{"compound": "double perovskite Sr2AlTaO6", "method": "DFT (PBE)", "remark": "without LO-TO splitting", "maximum zone-center phonon frequency (no LO-TO splitting) [cm-1]": 830}
{"compound": "CoAuIn3", "space_group": "P3m1", "method": "MACE-MPA-0 (machine-learned potential)", "remark": "without LO-TO splitting", "maximum zone-center phonon frequency (no LO-TO splitting) [cm-1]": 181}